- tetragonal VMoTiO6 (P4_2nm), (1 0 0) face, 7.0 Å thick film: HSE06 (remark: doubtful: this k-mesh is coarse for a metal) ionization potential 6.4 eV
- tetragonal Cu2PtFe (P4mm), (1 1 0) face, 3.8 Å thick film: PBEsol density of states within about 0.2 eV of the Fermi level 0.789 states/eV per atom, spin polarisation near the Fermi level -56.35 %, largest spin moment on one atom 3.068 μB
- CdHg4SeTe4 (Imm2), (010) surface, 4.6 Å film: PET-OMAD-S+D3(BJ) (machine-learned potential) surface energy 0.4 J/m2
- orthorhombic VZrHfN3 (Imm2), (0 1 0) face, 4.4 Å thick film: r2SCAN magnetic moment 0.4 μB/atom
- orthorhombic SnVO4 (Cmmm): vdW-DF2 bulk modulus 183 GPa
- rhombohedral Zn3La2Mg3 (R3m), (11-20) face, 7.5 Å thick film: r2SCAN work function 3.4 eV
- orthorhombic Ga3InP3Sb (Pmm2), neutral vacancy on the In sublattice, relative to the pure elements, supercell of 32 atoms: r2SCAN formation energy 1.6 eV
- monoclinic RbCsH2Br3Cl (C2): r2SCAN shear modulus (Hill average) 5.13 GPa, Young's modulus (Hill average) 13.46 GPa, energy of mixing from CsRbH2Cl4 and CsRbH2Br4 in the I422 structure -1.409 meV/atom, Poisson's ratio (Hill average) 0.311, longitudinal speed of sound in a polycrystal 2.414 km/s, transverse speed of sound in a polycrystal 1.265 km/s
- orthorhombic Ta3ZrMg5 (Imm2): SG4 formation energy 0.2 eV/atom
- tetragonal Al2Cu2Co (I4mm): MACE-MPA-0 (machine-learned potential) (remark: without LO-TO splitting) highest zone-center phonon 290 cm-1
- tetragonal Ir2Nb2Ca (I4/mmm): PBEsol elastic constant C33 221.5 GPa, elastic constant C44 46.10 GPa, Poisson's ratio (Hill average) 0.348, longitudinal speed of sound in a polycrystal 4.803 km/s, transverse speed of sound in a polycrystal 2.316 km/s, elastic Debye temperature 284.6 K
- orthorhombic Ni4PtFeMn2 (Cmmm): r2SCAN bulk modulus 185 GPa
- hexagonal Sn3In (P6_3/mmc), (0001) face, 8.2 Å thick film: WC (remark: doubtful) density of states within about 0.2 eV of the Fermi level 0.691 states/eV per atom
- trigonal Zn2CdMgSe4 (P3m1), neutral Mg antisite on the Cd site, 32-atom simulation cell: HSE06 theoretical widest gap near the Fermi level 2.273 eV, theoretical gap between filled and empty levels 2.273 eV
- trigonal FeBaTeO6 (P312), neutral Te interstitial, relative to the pure elements, supercell of 27 atoms: PBEsol (remark: doubtful) formation energy 3.9 eV
- tetragonal RhRu2Ta (P4/mmm), neutral Rh antisite on the Ta site, relative to the pure elements, supercell of 32 atoms: HSE06 (remark: doubtful: it includes the strain energy of another functional's geometry) formation energy 2.4 eV
- monoclinic OsSrO3 (C2/m), (0 0 1) face, 4.1 Å thick film: r2SCAN+rVV10 ionization potential 4.0 eV
- tetragonal Ga5Mn2 (P4/mbm), (1 0 0) face, 4.3 Å thick film: LDA magnetic moment 0.5 μB/atom
- La2Au6Al (P-3m1), (11-20) surface, 6.3 Å film: r2SCAN+SOC (remark: doubtful: it includes the strain energy of another functional's geometry) surface energy 1.0 J/m2
- Ti4Pd4Au3 (I4/mmm): PET-OMat-S (machine-learned potential) elastic constant C44 64.71 GPa, Poisson's ratio (Hill average) 0.367
- tetragonal Rh4MnTi5 (P4/mmm): r2SCAN volume 14 Å³/atom
- monoclinic Y6SbTe3S2 (C2/m): PBEsol (remark: without LO-TO splitting) highest zone-center phonon 294 cm-1
- rhombohedral TaCaAs2 (R-3m): HSE06 density of states within about 0.4 eV of the Fermi level 0.381 states/eV per atom
- rhombohedral V3Ta2Hf2C7 (R3m), N at the C position (site 5 of 7), 14.3% N substitution: PBEsol density of states within about 0.4 eV of the Fermi level 0.371 states/eV per atom